Computed values

[binary-encounter-Bethe (BEB) theory on G0W0 levels//ωB97X-D3(BJ)] gaseous SnCl3(NC4H8), name: trichloro(pyrrolidino)tin (remark: this method missed its lab check): peak total electron-impact ionisation cross-section = 26.4 Å²
[r2SCAN] amorphous InGaO_x (In/Ga = 2/1), In atom (bonded to 5 O at 2.05 to 2.27 Å), defect-free, quenched sample 8 (remark: such values missed their lab check, which had only other elements; a learned potential made the glass): ¹¹⁵In nuclear quadrupole coupling constant (C_Q) = -187 MHz, quadrupole asymmetry parameter η = 0.89
[transition-state theory on RPBE with PBEsol's prefactor] a single Hf adatom at a B step (with a triangular microfacet) of Rh(111) (remark: the same calculation in r2SCAN+rVV10 missed its lab check on barriers; the prefactor is assumed, and may be tenfold off): push-out rate per path for descending the step at 25 °C = 1.1e+08 s⁻¹, push-out rate per path for descending the step at 100 °C = 7.9e+08 s⁻¹, push-out rate per path for descending the step at 250 °C = 7.2e+09 s⁻¹, push-out rate per path for descending the step at 400 °C = 2.5e+10 s⁻¹
[r2SCAN+rVV10//rev-vdW-DF2] reaction (CH3)2NNH2* → N(CH3)2* + NH2* on Ru(0001) precovered with 1.9 (MeCp) per nm², 1.59 nm² cell (remark: the same calculation in rev-vdW-DF2 missed its lab check on clean surfaces' barriers; any barrier to entering the layer is left out): saddle-point energy with respect to the gaseous reactant = -1.09 eV